Computed values

| Formula | Space group | Case | Theory | Result |
|---|---|---|---|---|
| Ga4AlAs4Sb | R3m | (11-20) surface, 8.1 Å film | HSE06 | mean distance to the nearest neighbour 2.461 Å; distance between the film's outermost nuclei 7.254 Å; shortest distance between two atoms 2.426 Å |
| ScPtNiGa | P63mc | - | optPBE-vdW | density of states within about 0.2 eV of the Fermi level 0.655 states/eV per atom |